MgCdS2 (P3m1) was studied in r2SCAN meta-GGA, where its isochoric specific heat at 298 K equals 0.449 J/(g K).
Within r²SCAN+rVV10, monoclinic Sn2SeS3 (Cm, #8) (remark: without LO-TO splitting) is found to have a highest zone-center phonon of 331 cm-1.
Positive charge carriers (holes) in orthorhombic NbRhSi (niobium rhodium silicide) (Pnma, #62) was studied in HSE06 + SOC, where its Seebeck coefficient at 900 K (doping 1e+18 per cm³) equals 8 μV/K, its Seebeck coefficient at 900 K (doping 1e+19 per cm³) equals 8 μV/K, its Seebeck coefficient at 900 K (doping 1e+20 per cm³) equals 9 μV/K and its Seebeck coefficient at 900 K (doping 1e+21 per cm³) equals 20 μV/K.
Within r²SCAN+U, triclinic Bi2FePd3O8 (bismuth iron palladium oxide) (P-1, #2) (remark: without LO-TO splitting) is found to have a highest zone-center phonon of 636 cm-1.
Within r2SCAN meta-GGA, rutile GeO2 is found to have a rms displacement at 298 K (Ge, c) of 0.043 Å, a rms displacement at 298 K (Ge, perpendicular to c) of 0.052 Å, a rms displacement at 298 K (O, c) of 0.054 Å and a rms displacement at 298 K (O, perpendicular to c) of 0.065 Å.
LiAg3Ir2O6 (C2/m) was studied in r2SCAN meta-GGA, where its nearest neighbours (Ir–O) equals 2.00 Å, its nearest neighbours (Ag–O) equals 2.10 Å and its nearest neighbours (Li–O) equals 2.14 Å.
rhombohedral Tb(HCO2)3 (R3m, #160) was studied in r2SCAN meta-GGA, where its vibrational free energy (50 K) equals 156 meV/atom, its vibrational free energy (100 K) equals 155 meV/atom, its vibrational free energy (200 K) equals 147 meV/atom, its vibrational free energy (298 K) equals 134 meV/atom, its vibrational free energy (600 K) equals 69 meV/atom and its vibrational free energy (1000 K) equals -60 meV/atom.
trigonal Ca3SeS2 (P-3m1, #164) was studied in r2SCAN meta-GGA, where its static dielectric constant equals 11.
Ag2MgGeS4 (I-4) (at 300 K) was studied in r2SCAN meta-GGA, where its frequency below which heat is carried (50%) equals 33 cm-1 and its frequency below which heat is carried (90%) equals 164 cm-1.
Within r2SCAN meta-GGA, orthorhombic SrAlON (Pca21, #29) (remark: without LO-TO splitting) is found to have a highest zone-center phonon of 813 cm-1.
Na2Dy2B2TeO10 (P21/c) (at 600 K) was studied in r2SCAN meta-GGA, where its frequency below which heat is carried in 100 nm grains (50%) equals 61 cm-1 and its frequency below which heat is carried in 100 nm grains (90%) equals 423 cm-1.
10H-SiC (P3m1, #156) (T = 600 K) was studied in r2SCAN meta-GGA, where its frequency below which heat is carried (50%) equals 206 cm-1 and its frequency below which heat is carried (90%) equals 397 cm-1.